Q: What does r²SCAN+rVV10 give for a Si atom (in a molecule with no bond to the surface; bonded to 2 O and 2 C) of intact adsorbed SiMe2(OMe)2 on α-cristobalite SiO2(101) with 4.9 single silanols per nm² (coverage 0.61 per nm²)?
A: The shortest Si–O bond length is 1.65 Å, the longest Si-O bond distance is 1.66 Å, the shortest Si–C bond length is 1.84 Å, the longest Si-C bond distance is 1.86 Å and the Δz above the uppermost heavy atom of the adsorbate-free surface is 2.2 Å.